Computed values

compound & space group & method & B$_{0}$ [GPa] & measured \\
\hline
coloradoite (mercury telluride) & - & LDA & 47 & bulk modulus = 42.3 GPa (zincblende) \\
ordered Hg$_{0.375}$Zn$_{0.625}$S$_{0.75}$Te$_{0.25}$ & P3m1 & PBEsol & 61 & - \\